HISS predicts that Zn_Al defect near the interface between amorphous Al2O3 and the amorphous InGaZnO4 beneath it (1.3 Å into the amorphous Al2O3 from interface 2, at a site bonded to 4 O, Fermi level at the VBM of amorphous InGaZnO4, against hcp Zn and fcc Al) (remark: one site in one model; a hybrid's energy for a metal is a doubtful reference; not checked against measurements) has a formation energy (charge 0) of 6.47 eV and a formation energy (charge -1) of 7.99 eV.

HSE06-D3(BJ)//r2SCAN+rVV10 gives the etch step H2O2(g) → H2O (near the surface, with no covalent bond to it) + O (on the site's neighbour Si and a further Si), with the surface's Si-Si and P-Si parted (the first reaction of H2O2 near the Si-Si back bond of (*Si)2(*SiH)SiH; doped with P; P in place of a subsurface Si, two bonds from the site) on H-Si(100) surface (2×1, 1 H on each dimer atom) (1.18 nm² cell) (remark: not checked against measurements; a state is metallic, and so sensitive to the k-mesh; for very heavy doping, and the dopant's effect is uncertain by about 0.1 eV; its electronic state is in doubt) a reaction energy (from the separated reactants to the product) of -3.77 eV.

r2SCAN meta-GGA gives a Nb–Si defect pair (NbZr–SiZr) in monoclinic ZrO2 (charge +1, atom: O with 1 Si at 1.69 Å and 3 Zr at 2.41 to 2.84 Å, 1.7 Å from the defect) a Bader charge of O (ground state) of -1.52 e and a change in the Bader charge of O (from the perfect crystal) of -0.16 e.

HSE06 hybrid DFT predicts that diffusion of the Be_Zn-V_Zn complex in wurtzite ZnO (path: the lowest for long-range travel, charge -2) (remark: not checked against measurements) has a migration barrier of 1.58 eV.